First-principles data

formula  symmetry  case  functional  calculated minimum direct band gap [eV]
Ba2HfS4  I4/mmm, No. 139  -1.5% biaxial strain parallel to (001)  HSE06  1.483
KGaO2  P63/mmc, No. 194  using the KScO2 cell parameters  HISS  4.917